Task: estimate the optPBE-vdW result for a two-dimensional crystal of Zr4SnSe10.
Answer: electron affinity (EA) 5.54 eV

Q: What does optB88-vdW give for Ba2CuO3 [Immm]?
A: The density of electronic states g(E) within roughly 0.4 eV on either side of the Fermi level is 0.124 states/eV per atom.

Q: What does DFT (PBEsol) give for a neutral I-on-Ge antisite in CsGeBrI2 [P1] (30-atom cell) (remark: doubtful)?
A: The cell spin magnetic moment is 0.163 μ_B and the largest local spin magnetic moment μ_spin is 0.038 μ_B.

Task: estimate the hybrid DFT (HSE06) result for the (11-20) surface of UPt [R-3m] (5.7 Å film).
Answer: net magnetic moment μ 0.95 μB/atom

Task: estimate the DFT (PBEsol) result for the point defect Ca_{Sr} (next to 4 In and 3 Sn) in Sr2InSn [P2_1/m] (1 of 16 replaced).
Answer: density of electronic states g(E) within roughly 0.4 eV on either side of the Fermi level 0.550 states/eV per atom

Q: What does hybrid DFT (HSE06) give for the point defect Al_{Zn} in PbZn3S4 [P-43m] (1 of 12 replaced)?
A: The calculated largest Eg near the Fermi energy is 1.451 eV and the calculated energy separation between the highest filled and lowest empty states is 0.000 eV.

Q: What does DFT (PBEsol) give for Sr2MgGa3Sn4 [C222]?
A: The density of electronic states g(E) within roughly 0.4 eV on either side of the Fermi level is 0.381 states/eV per atom.

Task: estimate the DFT (r2SCAN) result for the (11-20) face of TiWN2 [P3m1] (slab thickness = 7.6 Å).
Answer: density of electronic states g(E) within roughly 0.2 eV on either side of the Fermi level 0.425 states/eV per atom

Q: What does hybrid DFT (HSE06) give for S substituting for As (site 3 of 4) in In3Ga3P2As4 [P1] (1 in 8)?
A: The calculated largest Eg near the Fermi energy is 0.514 eV and the calculated energy separation between the highest filled and lowest empty states is 0.000 eV.

Task: estimate the r²SCAN-L result for a neutral Ba interstitial in Na16Ba6N [Im-3m] (46-atom cell).
Answer: density of electronic states g(E) within roughly 0.4 eV on either side of the Fermi level 0.799 states/eV per atom

Q: What does DFT (r2SCAN) give for PdPt2F9 [P321] (remark: doubtful: it includes the strain energy of another functional's geometry)?
A: The PdF3–PtF3 mixing energy (P321 endmembers as reference) is -72.75 meV atom⁻¹.

Task: estimate the DFT (r2SCAN) result for Ga2AlN2As [Imm2].
Answer: density of electronic states g(E) within roughly 0.4 eV on either side of the Fermi level 0.079 states/eV per atom

Q: What does BLYP give for FeCoPd2AsP [I2_12_12_1] (remark: doubtful: it includes the strain energy of another functional's geometry)?
A: The FeCoPd2P2–FeCoPd2As2 mixing energy (P-4m2 endmembers as reference) is 28.02 meV atom⁻¹.

Q: What does DFT (PBEsol) give for the point defect Li_{Ga} (site 2 of 3) in Sr2Au3Ga4Sb [C222] (1 of 12 replaced) (remark: doubtful: the k-mesh, or the interpolation on it, may be too coarse)?
A: The lattice parameter a is 6.306 angstrom and the lattice constant b is 6.335 angstrom.

Task: estimate the hybrid DFT (HSE06) result for the point defect V_{Ge}⁰ (site 1 of 5) in SnGe5Se3Te3 [Cm] (36-atom supercell, referenced to the pure elements) (remark: doubtful: it includes the strain energy of another functional's geometry).
Answer: formation energy 0.78 eV

Q: What does r²SCAN+D3(BJ)-ATM give for Rb2Hg3Sn2S8 [P-1]?
A: The volume per atom is 28.5 Å3/atom.

Task: estimate the LAK result for the (1 0 0) face of ordered Sc0.5In0.5N [Pmma] (slab thickness = 11.3 Å).
Answer: IP 3.95 eV

Task: estimate the hybrid DFT (HSE06) result for the (1 0 0) face of RbAgO2 [Cmcm] (slab thickness = 7.0 Å).
Answer: surface energy σ 0.20 J/m2

Q: What does DFT (r2SCAN) give for a neutral Ir vacancy in Sc4IrNiCu2 [R-3m] (32-atom cell)?
A: The density of electronic states g(E) within roughly 0.4 eV on either side of the Fermi level is 0.659 states/eV per atom.

Task: estimate the DFT (r2SCAN) result for Mn8V3FeAl4 [Pm-3m] (remark: doubtful).
Answer: volume per atom 13.6 Å3/atom

Task: estimate the DFT (r2SCAN) result for the point defect K_{i}⁰ in KSnBr3 (potassium tin tribromide) [Cmcm] (30 atoms per supercell).
Answer: largest displacement of a host atom 0.477 angstrom

Q: What does MS-B86bl give for Mn2AgAl3 [P4/mmm] (remark: doubtful: it includes the strain energy of another functional's geometry)?
A: The formation energy from the elements is -0.26 eV/atom.

Task: estimate the DFT (PBEsol) result for Lu4ZrTi3O14 [R-3m].
Answer: median energy of optical excitations 7.255 eV

Task: estimate the DFT (LDA) result for a two-dimensional crystal of Ge3As2P [C2/m] (2-layer stack).
Answer: electron affinity (EA) 4.28 eV

Q: What does r²SCAN+rVV10 give for ordered CrGaSe0.5S2.5 [Cm]?
A: The ρ_calc is 4.050 g/cm3, the mean NN distance is 2.312 angstrom, the lattice parameter a is 18.42 angstrom, the lattice constant b is 3.623 angstrom, the unit-cell parameter c is 5.935 angstrom and the lattice parameter β (conventional cell) is 91.82 degrees.

Task: estimate the DFT (r2SCAN) result for the point defect Co_{Rh} in ScMnRh2 [Fm-3m] (1 of 16 replaced).
Answer: density of electronic states g(E) within roughly 0.4 eV on either side of the Fermi level 0.431 states/eV per atom, spin polarization near EF 14.36 %, cell spin magnetic moment 36.17 μ_B and largest local spin magnetic moment μ_spin 4.022 μ_B

Task: estimate the PET-OMAD-S (machine-learned potential) result for Sr2RuGa3 [P6_3/mmc].
Answer: frequency of the lowest Γ-point optical mode (negative values denote imaginary frequencies) 72.76 cm^-1

Task: estimate the HISS result for a two-dimensional crystal of InSe3 [P1] (2-layer stack).
Answer: calculated minimum direct energy gap 1.999 eV

Task: estimate the DFT (r2SCAN) result for the (1 0 0) face of CaPd2Zn2 [I4/mmm] (slab thickness = 8.2 Å).
Answer: density of electronic states g(E) within roughly 0.2 eV on either side of the Fermi level 0.357 states/eV per atom

Q: What does DFT (r2SCAN) give for the (10-10) face of ScAg3Zn2 [P6_3/mmc] (slab thickness = 11.6 Å)?
A: The mean NN distance is 2.661 angstrom, the distance between the top and bottom atomic planes of the slab is 10.70 angstrom and the minimum distance between any two atoms is 2.529 angstrom.

Q: What does hybrid DFT (HSE06) give for the (1 0 0) face of YRh3P [I4mm] (slab thickness = 5.9 Å)?
A: The density of electronic states g(E) within roughly 0.2 eV on either side of the Fermi level is 0.309 states/eV per atom.

Q: What does r²SCAN+SOC give for a neutral N vacancy (site 1 of 5) in Hf2Nb4CN5 [P3m1] (48-atom cell, from the pure elements)?
A: The formation energy is 2.77 eV.